With GGA-PBE, we obtain for a (100)-oriented surface of beta-NaFeO2-type magnesium silicon nitride (slab thickness = 13.2 Å) an electron affinity χ of 2.50 eV.

Calculations on a sheet of W2S3Se in Pmn21 (3 layers) with PBE+rVV10L (remark: doubtful) yield an electron affinity χ of 4.71 eV.

Calculations on a (010)-oriented surface of monoclinic Al₂PAs in Cm (slab thickness = 6.0 Å) with HSE06+D4 yield an electron affinity χ of 4.94 eV.

Calculations on an atomically thin sheet of monoclinic Bi₃SbTe₆ in Cm (3L) with r²SCAN (remark: doubtful) yield an electron affinity χ of 4.41 eV.

Calculations on the (11-20) surface of SrBiSbO6 in P312 (8.2 Å film) with PBE+D3(BJ) yield an electron affinity χ of 5.85 eV.

With HSE03, we obtain for a thin film exposing the (101̄0) face of cadmium selenide (around 11 Å in thickness) an electron affinity χ of 4.09 eV.

Calculations on a (110)-oriented surface of cubic lithium zinc nitride in F4̄3m (slab thickness = 7.0 Å) with HSE06@PBE yield an electron affinity χ of 2.33 eV.

With vdW-DF-cx, we obtain for an atomically thin sheet of aluminum nitride an electron affinity χ of 2.46 eV.

With GGA-PBE, we obtain for an atomically thin sheet of Ga₂TeSe (remark: doubtful) an electron affinity χ of 3.97 eV.

With GGA-PBE, we obtain for a (112̄0)-oriented surface of wurtzite mercury sulfide (slab thickness = 8.3 Å) an electron affinity χ of 4.69 eV.

With PBE0@PBE, we obtain for a (100)-oriented surface of orthorhombic GaB₂As₃ in Imm2 (slab thickness = 3.6 Å) an electron affinity χ of 3.15 eV.

Calculations on an atomically thin sheet of monoclinic PtSnSe₄ in P2/m (1L) with LDA yield an electron affinity χ of 4.82 eV.

Calculations on a (112̄0)-oriented surface of trigonal ZnMgSSe in P3m1 (slab thickness = 8.1 Å) with GGA-PBE yield an electron affinity χ of 3.56 eV.

Calculations on a (0001)-oriented surface of α-quartz-type beryllium fluoride (slab thickness = 5.3 Å) with GGA-PBE yield an electron affinity χ of 2.59 eV.

Calculations on a (010)-oriented surface of monoclinic ScYLa₂O₆ in Cm (slab thickness = 7.5 Å) with HSE yield an electron affinity χ of 1.01 eV.

Calculations on the (11-20) surface of MgHgZn2O4 in P3m1 (6.7 Å film) with GGA-PBE yield an electron affinity χ of 4.71 eV.